Q: What does PET-MAD-S 1.6 (machine-learned potential) give for trigonal MgCd$_2$Zn$_3$Se$_6$ (P3m1)?
A: The volume per atom is 25 Å³/atom.

Task: estimate the PET-OMAD-S (machine-learned potential) result for trigonal NaGaAsH (P3m1).
Answer: formation energy -0.3 eV/atom

Q: What does optB86b-vdW give for Ti3PtZn2 (P-3m1)?
A: The computed bandgap is 0.0 eV.

Task: estimate the HSE06 result for orthorhombic LiCu$_3$ (Pmm2) (remark: doubtful: it includes the strain energy of another functional's geometry).
Answer: formation energy 0.0 eV/atom

Task: estimate the HSE06 result for monoclinic CaOF (C2/m).
Answer: computed lowest direct band-gap energy E$_{dir}$ 6.277 eV

Task: estimate the PBEsol result for RuRhGa2 (P4/mmm).
Answer: ρ$_{0λ}$ averaged over transport directions 11.52 10⁻¹⁶ Ω m², ρλ perpendicular to the c-axis 11.45 10⁻¹⁶ Ω m², product of resistivity and electron mean free path along the c direction 11.66 10⁻¹⁶ Ω m², Poisson's ratio (Hill) 0.303, longitudinal sound velocity v$_l$ (polycrystalline) 5.771 km/s and transverse sound velocity v$_t$ of the polycrystalline aggregate 3.070 km/s

Task: estimate the GFN1-xTB (tight binding) result for SiGe (Amm2) (+1.5% shear strain between [100] and [001]).
Answer: lowest zone-centre optic mode frequency (negative when imaginary) 60.15 1/cm

Task: estimate the MACE-MPA-0 (machine-learned potential) result for tetragonal CsRb$_4$AgO$_2$Te (P4/mmm).
Answer: K$_0$ 18 GPa

Q: What does LDA give for Ge7Si3C4 (R3m)?
A: The N(E) within ~0.4 eV of E$_F$ is 0.187 states/eV per atom.

Q: What does r²SCAN give for orthorhombic HgZn$_3$S$_2$Se$_2$ (Amm2)?
A: The orientationally averaged effective hole mass (harmonic average) is 0.283 mₑ.

Q: What does LDA give for Sb4AlNAs4 (I-4) (-1% uniaxial strain along [110])?
A: The N(E) within ~0.2 eV of E$_F$ is 0.151 states/eV per atom.

Q: What does v2-sregTM give for monoclinic ScGaBi$_2$S$_6$ (Pm)?
A: The computed bandgap is 1.0 eV.

Q: What does r²SCAN give for monoclinic Ga$_3$In$_2$As$_4$Sb (Cm)?
A: The formation energy is -0.4 eV/atom.

Q: What does r2SCAN-L give for cubic ordered Ba$_{0.5}$Ca$_{0.5}$ (Fd$\bar{3}$m) (using the BaSr cell parameters) (remark: doubtful)?
A: The Fermi velocity averaged over the Fermi surface is 2.213 10⁵ m/s.

Task: estimate the r²SCAN result for tetragonal Ti$_3$WRu$_2$ (P4/mmm).
Answer: electron-phonon resistivity at 300 K 11 uOhm cm

Task: estimate the HSE06 result for tetragonal Mg$_3$Cu$_2$In (P4/mmm) (-1.5% (001) biaxial strain) (remark: doubtful: this method may have relaxed the cell to another structure than the given one).
Answer: E(ε) − E(0) 2.373 meV/atom and average in-plane stress (tensile positive) -1.093 GPa